* zinc telluride, -1.2% [001] uniaxial strain: r²SCAN density 5.632 g/cm³, mean distance to the nearest neighbour 2.644 Å, shortest distance from Te to its first shell of neighbours 2.644 Å, longest distance from Te to its first shell of neighbours 2.644 Å, mean transverse strain 0.433 %; vs experiment: unstrained ZnTe (F-43m): density 5.65 g/cm³
* TiPtAg (space group I4mm): GGA-PBEsol volume 15.8 Å³ per atom
* dicopper tin trisulfide (space group Cc): PET-MAD-S 1.6 (machine-learned potential) lowest optical phonon at the zone centre (negative if imaginary) 53.99 cm⁻¹
* Sn3Ge8Si (space group P3m1): LDA formation energy 0.08 eV per atom
* LaNi2Si (space group R-3m): rev-vdW-DF2 formation energy -0.67 eV per atom
* H5NBr2 (space group Imm2), at 6 GPa: DD-r²SCANH (remark: doubtful: the step to a band edge, which was taken from another method's bands, may not hold here) calculated band gap 7.53 eV
* SrPdH6 (space group R-3m), -2.25% [0001] uniaxial strain: HSE calculated smallest direct gap 3.446 eV
* SrBeSbH (space group P3m1), -3% uniaxial strain along [0001]: HSE mean transverse strain 0.487 %